Compound & Case & Method & Remark & Areal density of contacts from the film's Hf to the electrode's Ti [per nm²] & Shortest length of contacts from the film's Hf to the electrode's Ti [Å] & Mean length of contacts from the film's Hf to the electrode's Ti [Å] \\
\hline
orthorhombic (Pca2_1) Hf₀.₅Zr₀.₅O₂(001) ferroelectric capacitor with N-terminated TiN(111) electrodes at zero bias & 8 cation planes thick, ordered alloy, rock-salt TiN strained to fit the film, abrupt single-domain model, polarization counted from cubic fluorite, at the interface that the polarization points toward & r2SCAN+rVV10 & not checked against measurements; an electrode reconstructed; the film reconstructed here & 11.4 & 3.23 & 3.54 \\